Simulation summary

tetragonal molybdenum monoboride, (001) surface; RPBE; RPBE adsorption energy of O: -0.29 eV